Q: What does B3LYP-D4/C-PCM with no outer waters give for [PO(OH)$_3$] in water (tetrahedral, spin multiplicity 1)?
A: The P–O$_{oxo}$ distance is 1.471 Å, the shortest P–O(hydroxo) bond distance is 1.580 Å and the longest P–OH bond length is 1.585 Å.